Computed values

With Boltzmann equation in PBEsol, we obtain for GeS2 (No. 43) (temperature: 300) a mean lattice thermal conductivity at 300 K by the Boltzmann equation in PBEsol of 0.56 W/(m K), a lattice thermal conductivity in its worst direction at 300 K by the Boltzmann equation in PBEsol of 0.40 W/(m K), a ratio of the best direction's lattice thermal conductivity to the worst's at 300 K by the Boltzmann equation in PBEsol of 1.67, a mean width of the phonons, as a share of their frequency, at 300 K by the Boltzmann equation in PBEsol of 6.20 % and a share of the lattice thermal conductivity that is tunnelling between modes at 300 K by the Boltzmann equation in PBEsol of 39.00 %.
Calculations on Sc2N (No. 166) with rev-vdW-DF2 yield a volume of 16 Å³ per atom.
With strained cells' levels (r2SCAN, without spin-orbit coupling), we obtain for SbSiTe3 (No. 148) (temperature: 300, bands: hse06, carriers: holes, doping: 19) a holes' deformation potential of 3.2 eV.
With r²SCAN, we obtain for NbO2F (No. 9) a shear modulus of 43 GPa and a Young's modulus of 79 GPa.
With r2SCAN's bands fitted to HSE06's (with spin-orbit coupling), we obtain for AgZnInTe3 (No. 21) (temperature: 900, bands: hse06, carriers: electrons, doping: 19) a band gap of the bands used, in HSE06 with spin-orbit coupling of 0.75 eV.
Calculations on η-Hf3N2 with r2SCAN with the coupling to phonons yield a Sommerfeld coefficient γ in r2SCAN of 3.83 mJ/(mol K²).
Calculations on the Sn5Se7 (20-1) surface (No. 12) with r²SCAN yield a work function of 4.5 eV.
With r²SCAN, we obtain for Fe5GaAl2 (No. 139) a volume of 13 Å³ per atom.
Calculations on ordered MgTe0.25Se0.5S0.25 (No. 115) with DD-r2SCANH with spin-orbit coupling yield an excess of the least direct gap over the band gap by DD-r2SCANH of 0.00 eV.
Calculations on Ca2FeO4 (No. 64) with r²SCAN yield an energy of formation of -2.6 eV per atom.
With r²SCAN, we obtain for TaWB (No. 127) a width of the hyperbolic range of photon energy of 0.00 eV, a chroma C* of 1, a lightness L* of 75, a redness a* of 1, a yellowness b* of -1 and a least plasma energy over polarisations of 4.06 eV.
With r²SCAN, we obtain for Pd5ZnS (No. 123) a bulk modulus of 163 GPa.